First-principles data

At the HSE06 on r²SCAN geometries level, an O atom (bonded to 1 In and 3 Zn; 3.99 Å from the defect) at interstitial H (charge -1; as H on metal; nearest metals Zn at 1.7 Å, Zn at 1.7 Å, Zn at 2.9 Å, Zn at 3.1 Å and Zn at 3.2 Å) in non-crystalline In-Zn oxide of metal composition In:Zn = 1:5 (remark: such values missed their lab check; a learned potential made the glass; usually not the lowest form at this charge) shows a quadrupole coupling C_Q of ¹⁷O of 3.32 MHz.

At the transition-state theory on ωB97M-V//r²SCAN+rVV10 level, the etch step (*N)2(*NH)SiF + HF(g) + NH3(g) → (*N)2SiF2···*NH2 + NH3(g) (HF adding across the Si-N back bond (to *NH), with NH3 as the proton's relay) on β-Si3N4(0001) with 6.0 NH2 and 6.0 NH per nm² (1.50 nm² cell) (remark: r2SCAN+rVV10 missed its lab check on barriers) shows a log10 of the rate constant of crossing the barrier in s⁻¹ (from the adsorbed state, 25 °C) of -17.6, a log10 of the rate constant of crossing the barrier in s⁻¹ (from the adsorbed state, 250 °C) of -5.0 and a log10 of the rate constant of crossing the barrier in s⁻¹ (from the adsorbed state, 600 °C) of 1.6.

According to HSE06 on r²SCAN geometries, a Zn atom (bonded to 4 O; 2.53 Å from the defect) at an O vacancy (charge +2; the missing O was bonded to 1 In, 1 Ga and 1 Zn; nearest metals Zn at 1.9 Å, In at 2.2 Å, Zn at 2.5 Å, Ga at 3.1 Å and Zn at 3.4 Å) in amorphous InGaZnO4 cooled from the melt at 270 K/ps (remark: such values missed their lab check; a learned potential made the glass; includes a lasting rearrangement of the glass) has a quadrupole coupling C_Q of ⁶⁷Zn of 29.4 MHz.

According to PBEsol on HSE06 geometries, a defect pair of Li incorporated on the Ga sublattice and Be incorporated on the Ga sublattice (Li(Ga)–Be(Ga)) in monoclinic Ga2O3 (charge -2, spin 1/2, on the Ga site with 4 O at a mean 1.84 Å and the Ga site with 6 O at a mean 2.00 Å, about C1 symmetry, nucleus: Ga with 4 O at 1.81 to 1.86 Å, 3.37 Å from the atom with the most spin) (remark: the isotropic part lacks core polarization) has an isotropic ⁶⁹Ga hyperfine coupling a of -12.0 MHz and an axial ⁶⁹Ga hyperfine coupling b (A∥ = a + 2b) of 0.55 MHz.

According to rev-vdW-DF2, the reaction Pt(CH3)2(cod)(g) + 10 (CH3)2NNH2(g) → Pt(s) + 10 CH3NCH2(g) + 10 HCN(g) + 19 H2(g) (cod: 1,5-cyclooctadiene) (remark: this method missed its lab check, putting depositions too far uphill) has an electronic reaction energy of 19.34 eV, a reaction free energy with each gas at 1 bar (200 °C) of -5.30 eV, a reaction free energy with each gas at 1 bar (300 °C) of -9.32 eV and a reaction free energy with each gas at 1 bar (400 °C) of -13.41 eV.

At the r²SCAN+rVV10 on rescaled r²SCAN geometries level, a Cl interstitial (Cl(i)) in TiB2 [P6/mmm] (Cl incorporated from HCl with loss of H2, at its preferred site coordinated to 1 B and 3 Ti) (remark: not checked against measurements) shows a solution energy (without zero-point energy) of 12.85 eV and a solution energy (with zero-point energy from r2SCAN) of 12.90 eV.

At the LAK ΔSCF on r²SCAN geometries level, the O atom (of those within 4 Å) whose 1s level changes most at an O vacancy (charge 0) in non-crystalline Ga-Zn oxide of metal composition Ga:Zn = 1:1 (remark: not checked against measurements; a learned potential made the glass; some sites include a lasting rearrangement of the glass) shows a core-level O 1s binding-energy shift (relative to its element's mean in the defect-free film, mean over 32 sites) of -0.10 eV, a core-level O 1s binding-energy shift (relative to its element's mean in the defect-free film, lowest of 32 sites) of -1.14 eV, a core-level O 1s binding-energy shift (relative to its element's mean in the defect-free film, highest of 32 sites) of 0.72 eV, a scatter (1σ) of the core-level O 1s binding-energy shift (over 32 sites) of 0.45 eV, a core-level O 1s binding-energy shift (relative to its element's mean in the defect-free film, mean over the 10 sites where it's bonded to 2 Ga and 1 Zn) of 0.00 eV and a core-level O 1s binding-energy shift (relative to its element's mean in the defect-free film, mean over the 6 sites where it's bonded to 2 Ga and 2 Zn) of 0.21 eV.

At the RPBE ΔSCF on r²SCAN+rVV10 geometries level, a surface Si atom (bonded to Si and 2 Ti, and to O and C of the adsorbate; 0.2 Å below the adsorbate-free surface's top heavy atom) beside reacted Mo(CO)6 (split into C6MoO5 (on Si and Ti) and O (on Si and Ti)) on clean (001) face of TiSi2 in the C54 structure (surface concentration Γ = 0.64 nm⁻²) (remark: its lab check passed, but had no case like this; the thin slab distorts; the surface is metastable, as it has a lower form; other products may be lower) shows a core-level Si 2p3/2 binding energy (from the Fermi level, calibrated to one measured line) of 100.12 eV and a core-level Si 2p3/2 binding-energy shift (relative to the substrate's own line) of 1.04 eV.